Simulation summary

[DFT (r2SCAN)] NbC (Fm-3m, cubic), In diffusion by exchange with a vacancy, occupying the Nb lattice site, associated with a missing Nb atom (remark: this method missed its lab check; an upper bound): activation energy for diffusion with a frozen-in vacancy concentration = 4.06 eV
[RPBE on r²SCAN geometries] ScAl (Pm-3m), Pt migration by the vacancy mechanism, on Sc's site, paired with a vacancy of Sc (remark: the same calculation in r2SCAN missed its lab check; the whole cell distorts, so it may depend on the cell's size; may not be converged with the cell's size; an upper bound): activation energy for diffusion with a frozen-in vacancy concentration = 0.84 eV
[DFT (r2SCAN)] TaC (Fm-3m, cubic), Ir diffusion by exchange with a vacancy, occupying the C lattice site, associated with a missing C atom (remark: this method missed its lab check): activation energy for diffusion with a frozen-in vacancy concentration = 2.96 eV
[PBEsol on r²SCAN geometries] RhSi (Pnma, orthorhombic), Ru diffusion by exchange with a vacancy, at a Rh lattice site with a paired Rh vacancy, cell axes ordered b < a < c (remark: the same calculation in r2SCAN missed its lab check): activation energy for diffusion with a frozen-in vacancy concentration = 2.85 eV
[DFT (r2SCAN)] Ni2Al3 (P-3m1, trigonal), Re diffusion by exchange with a vacancy, occupying the Al lattice site, associated with a missing Al atom (remark: this method missed its lab check): activation energy for diffusion with a frozen-in vacancy concentration = 1.11 eV
[RPBE on r²SCAN geometries] PtAl2 (Fm-3m, cubic), In diffusion by exchange with a vacancy, occupying the Al lattice site, associated with a missing Al atom (remark: the same calculation in r2SCAN missed its lab check): activation energy for diffusion with a frozen-in vacancy concentration = 0.69 eV
[DFT (r2SCAN)] Ni3Si (Pm-3m, cubic), Cu diffusion by exchange with a vacancy, occupying the Ni lattice site, associated with a missing Ni atom (remark: this method missed its lab check; an upper bound): activation energy for diffusion with a frozen-in vacancy concentration = 1.06 eV
[PBEsol on r²SCAN geometries] TaN (P-62m, hexagonal), Cu diffusion by exchange with a vacancy, occupying the Ta lattice site, associated with a missing Ta atom (remark: the same calculation in r2SCAN missed its lab check; may not be converged with the cell's size): activation energy for diffusion with a frozen-in vacancy concentration = 4.00 eV
[DFT (r2SCAN)] NiSi2 (Fm-3m), Ti migration by the vacancy mechanism, on Ni's site, paired with a vacancy of Ni (remark: this method missed its lab check; an upper bound): activation energy for diffusion with a frozen-in vacancy concentration = 1.62 eV
[DFT (r2SCAN)] RuSi (Pm-3m, cubic), Al diffusion by exchange with a vacancy, occupying the Si lattice site, associated with a missing Si atom (remark: this method missed its lab check): activation energy for diffusion with a frozen-in vacancy concentration = 2.81 eV
[optB86b-vdW on r²SCAN geometries] MoC (P-6m2, hexagonal), Mn diffusion by exchange with a vacancy, occupying the Mo lattice site, associated with a missing Mo atom (remark: the same calculation in r2SCAN missed its lab check): activation energy for diffusion with a frozen-in vacancy concentration = 3.08 eV
[optB86b-vdW on r²SCAN geometries] MoP (P-6m2, hexagonal), Sn diffusion by exchange with a vacancy, occupying the P lattice site, associated with a missing P atom (remark: the same calculation in r2SCAN missed its lab check): activation energy for diffusion with a frozen-in vacancy concentration = 2.05 eV
[DFT (r2SCAN)] ZrC (Fm-3m, cubic), Ni diffusion by exchange with a vacancy, occupying the C lattice site, associated with a missing C atom (remark: this method missed its lab check): activation energy for diffusion with a frozen-in vacancy concentration = 2.54 eV
[DFT (r2SCAN)] ZrSi2 (Cmcm, orthorhombic), Co diffusion by exchange with a vacancy, on Zr's site, paired with a Zr vacancy, axes c < a < b (remark: this method missed its lab check): activation energy for diffusion with a frozen-in vacancy concentration = 2.76 eV
[optB86b-vdW on r²SCAN geometries] HfB2 (P6/mmm, hexagonal), Rh diffusion by exchange with a vacancy, occupying the Hf lattice site, associated with a missing Hf atom (remark: the same calculation in r2SCAN missed its lab check; may not be converged with the cell's size): activation energy for diffusion with a frozen-in vacancy concentration = 4.47 eV
[DFT (r2SCAN)] RhAl (Pm-3m, cubic), Mg diffusion by exchange with a vacancy, occupying the Al lattice site, associated with a missing Al atom (remark: this method missed its lab check): activation energy for diffusion with a frozen-in vacancy concentration = 2.29 eV